Q: What does rMS-RPBEl give for CaPt3Al2 (P6/mmm)?
A: The volume is 17.7 Å³/atom.